amorphous Si3N4 with 4.3×10¹⁴ cm⁻² NH2 and 4.3×10¹⁴ cm⁻² NH, reaction [C5HF6O2]* + MoO2Cl2 → Cl* + [C5HF6O2]MoO2Cl at a full inhibitor layer of hexafluoroacetylacetone (enol) (bound by Hhfac + NH2* → C5HO2F6* + NH3; 1.7 per nm²), less one molecule per cell,, 1.16 nm² surface unit cell by r2SCAN+rVV10 (remark: one patch of a glass that a learned potential made; the slab has a lower form) => TS bond length of the reacting Mo–O pair 2.49 Å, TS bond length of the reacting Cl–Si pair 3.21 Å, TS bond length of the reacting Mo–Cl pair 2.40 Å, TS bond length of the reacting O–Si pair 3.05 Å
a-SiO2 slab with 4.1 surface OH per nm², reaction MoF6 → MoF5* + F* at a full inhibitor layer of butylphosphonic acid (bound by BuPO3H2 + OH* → PC4H10O3* + H2O; 3.4 per nm²), 1.45 nm² surface unit cell by r2SCAN+rVV10 (remark: an unconfirmed saddle; one patch of a glass that a learned potential made; the slab has a lower form) => TS bond length of the reacting Mo–O pair 2.22 Å, TS bond length of the reacting F–Si pair 2.07 Å, TS bond length of the reacting Mo–F pair 2.04 Å, TS bond length of the reacting O–Si pair 1.85 Å
a-Al2O3 slab with 7.2 surface OH per nm², reaction Mo(CO)6 → Mo(CO)5* + CO at a full inhibitor layer of 1,3-dimethylimidazol-2-ylidene (bound by IMe → IMe*; 0.9 per nm²), 1.11 nm² surface unit cell by r2SCAN+rVV10 (remark: one patch of a glass that a learned potential made; the slab has a lower form) => TS bond length of the reacting Mo–O pair 2.73 Å, TS bond length of the reacting Mo–C pair 2.75 Å
bare TiN(100), reaction [C2H3O2]* + Mo(NtBu)2(NMe2)2 → NMe2* + [C2H3O2]Mo(NtBu)2(NMe2)* (Mo(NtBu)2(NMe2)2 = bis(tert-butylimido)bis(dimethylamido)molybdenum) at a full inhibitor layer of acetic acid (bound by AcOH → C2H3O2* + ½ H2; 5.6 per nm²), less one molecule per cell,, 1.78 nm² cell by r2SCAN+rVV10 (remark: other bonds change too) => TS bond length of the reacting Mo–O pair 2.17 Å, TS bond length of the reacting N–Ti pair 2.14 Å, TS bond length of the reacting Mo–N pair 2.99 Å